Calculated properties

Au$_{2}$InSb [#11] was studied in DFT (PBE), where its D(E) averaged from about 0.2 eV below to about 0.2 eV above E$_{F}$ equals 0.435 states/eV per atom. In$_{2}$YAlN$_{4}$ [#40] was studied in DFT (PBEsol) (remark: doubtful: it relaxed to a cell whose proportions differ from the given one's by over 8%), where its average electron effective mass equals 0.13 m_0.